At the r2SCAN+rVV10 and HSE06 level, (O2)BiF6 in P-1 shows an εs of 7.5.